* La2Cu4P3 [I-4m2], on the lattice of La2Pd4P3: optB86b-vdW density of states within about 0.2 eV of the Fermi level 0.528 states/eV per atom